Simulation summary

Formula & Theory & Result \\
\hline
trigonal SnSe$_2$(0001) on trigonal MgBr$_2$(0001) & r²SCAN+rVV10 with HSE06 band edges & VBO (SnSe$_2$ − MgBr$_2$) 1.51 eV; CBO (SnSe$_2$ − MgBr$_2$) -2.68 eV \\
tetragonal BiOCl(001) on cubic Cu$_3$NbSe$_4$(110), lattice match 2 & r²SCAN+rVV10 with HSE06 band edges & VBO (BiOCl − Cu$_3$NbSe$_4$) -3.37 eV; CBO (BiOCl − Cu$_3$NbSe$_4$) -2.15 eV \\
P21/c HfO2(11-1) on P-4m2 CdZnTe2(100) [zincblende (110)] & r²SCAN+rVV10 with HSE06 band edges & VBO (HfO$_2$ − CdZnTe$_2$) -2.55 eV; CBO (HfO$_2$ − CdZnTe$_2$) 1.58 eV \\
hexagonal CdSe(10$\bar{1}$0) on tetragonal BaS$_3$(100) & r²SCAN+rVV10 with HSE06 band edges & VBO (CdSe − BaS$_3$) 0.0774 eV; CBO (CdSe − BaS$_3$) -0.917 eV \\